Calculated properties

Within HSE, an N vacancy with added 2 H near the interface of Si2N2O on Si(001) (0.2 Å into the Si from interface 1) (remark: one site in one model; the passivant doesn't stay bonded at the defect; the defect moves or rebonds away from this site; this method missed its lab check) is found to have an isotropic Si-29 hyperfine coupling constant of the atom with the largest spin density, charge state +2 of -255.5 MHz.

Within r²SCAN on HSE06 geometries, S_{C}–V_{C} in C (Fd-3m) (charge -1, spin 1/2, about D3d symmetry) is found to have a N↑ − N↓ summed over all C atoms of 0.83 electrons and a N↑ − N↓ summed over all S atoms of 0.17 electrons.

Sc_{Ru} in Al3Ru2 (I4/mmm) (rich limits set by the pure elements or spontaneous vacancies, ignoring other compounds) was studied in r²SCAN (remark: not checked against measurements), where its dissolution energy of Sc from bulk Sc (Ru-rich) equals 1.41 eV and its dissolution energy of Sc from bulk Sc (Al-rich) equals -0.50 eV.

Within r²SCAN on HSE06 geometries, S_{N}–V_{N} in hexagonal GaN (charge +1, spin 1/2, about C1 symmetry, nucleus: Ga with 4 N at 1.94 to 1.95 Å, 5.46 Å from the atom with the most spin) (remark: the isotropic part lacks core polarization; in a test radical the isotropic part was over 25% off the all-electron value) is found to have a gallium-69 contact hyperfine constant of 52.6 MHz and a ⁶⁹Ga anisotropic hyperfine parameter b (A∥ = a + 2b) of 2.09 MHz.

the gas-phase ligand exchange PtH(CH3)(1,5-cyclooctadiene) + SiH4 → PtH2(1,5-cyclooctadiene) + SiH3CH3 (cod: 1,5-cyclooctadiene) was studied in transition-state theory with Eckart tunneling on ωB97M-V//ωB97X-D3(BJ) (remark: not checked against measurements), where its base-10 logarithm of the limiting high-pressure rate constant k∞ in cm³ molecule⁻¹ s⁻¹ at 100 °C equals -26.0, its base-10 logarithm of the limiting high-pressure rate constant k∞ in cm³ molecule⁻¹ s⁻¹ at 200 °C equals -23.6, its base-10 logarithm of the limiting high-pressure rate constant k∞ in cm³ molecule⁻¹ s⁻¹ at 300 °C equals -22.0 and its base-10 logarithm of the limiting high-pressure rate constant k∞ in cm³ molecule⁻¹ s⁻¹ at 400 °C equals -20.8.

Within G0W0@ωB97X-D3(BJ)//ωB97X-D3(BJ), gaseous TiCl3(OAc) (name: (acetato)trichlorotitanium) (remark: not checked against measurements) is found to have a BE of occupied level 7 (levels counted from the highest, degeneracies grouped) of 12.9 eV, a BE of occupied level 8 (levels counted from the highest, degeneracies grouped) of 13.1 eV, a BE of occupied level 9 (levels counted from the highest, degeneracies grouped) of 13.3 eV, a BE of occupied level 10 (levels counted from the highest, degeneracies grouped) of 13.7 eV, a BE of occupied level 11 (levels counted from the highest, degeneracies grouped) of 15.0 eV and a BE of occupied level 12 (levels counted from the highest, degeneracies grouped) of 15.5 eV.

Er on Li's site in ferroelectric LiNbO3 (R3c) was studied in r²SCAN with HSE06 band edges (remark: a further charge may be stable), where its maximum stable charge state equals 2 e and its minimum stable charge q_min equals 0.00 e.

Within PBEsol ΔSCF on r²SCAN+rVV10 geometries, an O atom (bonded to C; O-C 1.15 Å; one of 2 alike) of intact adsorbed Mo(CO)6 on clean C54-TiSi2(001) slab (coverage 0.64 per nm²) (remark: its lab check passed, but had no case like this; the thin slab distorts; the surface is metastable, as it has a lower form; at best metastable, as a reacted form is lower; a charge-transfer final state, so the main line may lie higher) is found to have an O 1s BE (vs. EF, one-point calibration to experiment) of 532.74 eV.

Within HSE, N on O's site next to Si on La's site in hexagonal La2O3 (P-3m1) (charge +1, spin 1/2, on the O site with 6 La at a mean 2.73 Å, about Cs symmetry, nucleus: O with 4 La at 2.35 to 2.49 Å, 4.73 Å from the atom with the most spin) (remark: this charge is never the stable one) is found to have a principal component of A(¹⁷O) with the smallest absolute value of -6.03 MHz, a principal component of A(¹⁷O) with the second-largest magnitude of -6.07 MHz, an oxygen-17 hyperfine interaction tensor eigenvalue farthest from zero of -15.5 MHz and a core correction A1c to the ¹⁷O Fermi-contact hyperfine coupling of 2.53 MHz.

the reaction Ti(CH3)* + H* → Ti* + CH4* on Si/Ti-terminated Ti5Si3(0001) was studied in harmonic transition-state theory on rev-vdW-DF2 (remark: this method missed its lab check on barriers; the program warned about an electronic state; the saddle is only one stage's, and another may be higher; DFT didn't follow the whole path), where its log10(kf/s⁻¹) at 200 °C, per site at unit coverages equals -4.4, its log10(kf/s⁻¹) at 300 °C, per site at unit coverages equals -1.3, its log10(kf/s⁻¹) at 400 °C, per site at unit coverages equals 0.9 and its log10 of the reverse rate constant in s⁻¹ at 300 °C, per site at unit coverages equals 9.9.

Within binary-encounter-Bethe (BEB) theory on G0W0 levels//ωB97X-D3(BJ), gaseous OsBr (name: osmium monobromide) (remark: not checked against measurements) is found to have a k_ion (Maxwellian electrons, kBT = 2 eV) of 9.8e-16 m³/s, a k_ion (Maxwellian electrons, kBT = 3 eV) of 5.8e-15 m³/s, a k_ion (Maxwellian electrons, kBT = 5 eV) of 2.8e-14 m³/s and a k_ion (Maxwellian electrons, kBT = 10 eV) of 1.1e-13 m³/s.

Fe_{Al} in YAG (Al5Y3O12) (Ia-3d) (on the 24d site with 4 O neighbours at a mean 1.77 Å) was studied in DD-RSH-CAM, where its nearest-neighbour Fe–O distance, charge state -1 equals 1.96 Å and its Fe displacement from the ideal lattice site, charge state -1 equals 0.00 Å.

Within LAK on r²SCAN geometries, an In atom (bonded to 6 O; 3.25 Å from the defect) at an O vacancy holding one H (charge +1; as H on metal; the missing O was bonded to 4 In; nearest metals In at 2.0 Å, In at 2.4 Å, In at 2.5 Å, In at 2.7 Å and Zn at 3.1 Å) in amorphous indium zinc oxide with an atomic In:Zn ratio of 5:1 (remark: such values missed their lab check, which had only other elements; a learned potential made the glass) is found to have a quadrupole coupling constant C_Q of ¹¹⁵In of -63 MHz.

Within rev-vdW-DF2, gaseous Al(C8H11N2)2(Me) (C8H11N2 has SMILES CC(C)N=Cc1ccc[n-]1) (from the crystal with space group P21/c, 8 formula units per primitive cell) is found to have a dipole moment of 0.25 D, a mean Al–N bond distance of 2.014 Å and a mean Al–C bond distance of 1.988 Å.

adsorbed Rh(CH2CHCH2)3 on Rh(211) with preadsorbed CH2CHCH2 at 2.2 per nm² (1.78 nm² cell) was studied in rev-vdW-DF2 (remark: this method missed its lab check on clean surfaces), where its adsorbate binding energy (negative = attractive) equals -2.15 eV.

B_{i} in Al3InP4 (P-43m) (an ordered alloy) was studied in r²SCAN (remark: the spin is unsure; a lower state may be missing), where its local magnetic moment on the B atom in charge state 0, within its PAW sphere equals 0.25 Bohr magnetons.

Zn substituting for Hf near the a-HfO2/a-In3GaZn2O8 interface (0.9 Å into the amorphous HfO2 from interface 2, at a site bonded to 8 O) was studied in HSE (remark: one site in one model; the glass itself may hold the carrier; includes a wider rearrangement of the stack; involves a charge at which the stack's own anions bond to each other; not converged with the cell's size; this method missed its lab check; includes rebonding), where its offset ΔQ of the potential energy minima in the configuration coordinate diagram, +2/0 equals 18.1 amu^½ Å.

The reaction W(CO)6 → W(CO)5* + CO* (dissociative adsorption) on bare Co(0001) surface (0.84 nm² cell) was studied in rev-vdW-DF2//r²SCAN+rVV10 (remark: r2SCAN+rVV10 missed its lab check on barriers; a barrierless path may exist; a higher saddle may lie on the way), where its ΔE‡ (from the adsorbed state) equals 2.44 eV, its transition state energy with respect to the isolated reactants equals -0.01 eV and its ΔE‡_rev equals 2.55 eV.

An O atom (neighbours Zn at 1.97 Å (which has 4 O), Zn at 1.98 Å (4 O), Zn at 1.99 Å (5 O), In at 2.20 Å (5 O); 2.56 Å from the defect) at interstitial H (charge -1; as H on metal; nearest metals Zn at 1.8 Å, In at 1.9 Å, In at 2.3 Å, Zn at 2.8 Å and Zn at 3.2 Å) in amorphous indium zinc oxide with an atomic In:Zn ratio of 1:2 was studied in LAK on r²SCAN geometries (remark: such values missed their lab check; a learned potential made the glass; usually not the lowest form at this charge; includes a lasting rearrangement of the glass), where its C_Q (e²qQ/h) of ¹⁷O equals -1.84 MHz and its quadrupolar asymmetry equals 0.80.

Within PBEsol on HSE06 geometries, La_{Hf}–Y_{Hf} in HfO2 (Pca21) (charge -1, spin 1/2, about C1 symmetry, nucleus: Hf with 7 O at 2.04 to 2.25 Å, 4.07 Å from the atom with the most spin) (remark: this charge is never the stable one; the electron may be partly the host's own; the isotropic part lacks core polarization) is found to have a ¹⁷⁷Hf Fermi contact hyperfine interaction of 8.96 MHz and a ¹⁷⁷Hf anisotropic hyperfine parameter b (A∥ = a + 2b) of 4.90 MHz.

Within RPBE ΔSCF on r²SCAN+rVV10 geometries, a surface Pt atom (bonded to 9 Pt, and to C of the adsorbate; 0.1 Å above the adsorbate-free surface's top heavy atom; one of 3 alike) beside the adsorbed product of the step CCTBA → CO* + C11H10Co2O5* (CCTBA dissociates at its Co-C bond) on pristine Pt(111) (coverage 0.94 per nm²) (remark: its lab check passed, but had no case like this; the program warned about the relaxation's electronic state; the product may have lower forms) is found to have a Pt 4f7/2 BE (vs. EF, one-point calibration to experiment) of 71.18 eV and an EB(Pt 4f7/2) − EB(substrate Pt 4f7/2) of 0.12 eV.

Within HSE06 ΔSCF on r²SCAN+rVV10 geometries, a C atom (in C2H6Ga; bonded to 3 H and Ga; C-Ga 1.97 Å) of reacted GaMe3 (split into C2H6Ga (on O) and CH3 (on Ga)) on bare β-Ga2O3(010) (coverage 0.73 per nm²) (remark: not checked against measurements; the surface is metastable, as it has a lower form; other products may be lower) is found to have a C 1s core-level shift (CLS) referenced to C with 3 H and one Ga as bonded neighbors in the free TMGa molecule of 0.37 eV.

a Ge dangling bond (backed by two Si and one Ge) with B in place of the Ge near the interface of SiO2 on relaxed Si0.5Ge0.5(001) (0.9 Å into the Si0.5Ge0.5 from interface 1) was studied in HISS (remark: one site in one model; not checked against measurements), where its passivation reaction energy (negative if exothermic) exchanging atoms with α-rhombohedral B and Ge (Fermi level at mid-gap of Si0.5Ge0.5) equals 0.84 eV.

Within HSE, Rh on Al's site in InAlP2 (P-4m2) (remark: less sure for a partly filled d or f shell; a lower state may be missing) is found to have an ε(0/+1) − Ev of 0.44 eV, an Ec − ε(0/+1) of 1.83 eV, an ε(-1/0) − Ev of 1.08 eV and an Ec − ε(-1/0) of 1.18 eV.